1. Ti₈PbO₉ (titanium lead oxide) in No. 160, middle pair: GGA-PBEsol near-Fermi-level density of states (DOS, window half-width ≈ 0.4 eV) 0.306 states/eV per atom, defect pairing energy (negative when pairing is favourable) -0.740 eV
2. YRuCu in C2/m: HSE near-Fermi-level density of states (DOS, window half-width ≈ 0.4 eV) 0.451 states/eV per atom
3. AgCd₂AlTe₄ (silver cadmium aluminum telluride) in No. 121: GGA-PBEsol formation energy -0.34 eV per atom
4. infinite-layer CaCuO₂, sodium substituting for copper, 1 in 8: N12 (remark: doubtful: it includes the strain energy of another functional's geometry) substitutional energy -0.38 eV
5. SrRuIrO₆ (strontium ruthenium iridium oxide) in No. 149: r²SCAN (remark: doubtful) maximum site-projected spin moment 1.436 μB
6. CsNaSb (cesium sodium antimonide) in No. 139, (100) face, 5.5 Å film: r2SCAN+rVV10 theoretical band gap 0.00 eV
7. Ti2NbRh3 in P4/mmm, (110) surface, 4.1 Å film: optB88-vdW (remark: doubtful: it includes the strain energy of another functional's geometry) surface energy γ 2.12 J m⁻²
8. Pt₃Cu₁₆Au₂Zn₃ intermetallic in No. 1, close pair: r²SCAN near-Fermi-level density of states (DOS, window half-width ≈ 0.4 eV) 0.330 states/eV per atom
9. WPt₂ intermetallic in No. 63, (001) face, 9.0 Å film: WC near-Fermi-level density of states (DOS, window half-width ≈ 0.2 eV) 0.744 states/eV per atom
10. Y2ZrN3 in P-3m1, (10-10) surface, 11.6 Å film: PET-OMat-S (machine-learned potential) surface energy γ 1.94 J m⁻²
11. RbKSn₂Bi₂ intermetallic in No. 156, tellurium substituting for bismuth (site 2 of 2), 1 in 8: DFT-LDA theoretical E_LUMO − E_HOMO 0.000 eV
12. CdZn₅S₅Se in No. 8, phosphorus substituting for sulfur (site 1 of 5), 1 in 15: GGA-PBEsol substitutional energy 2.29 eV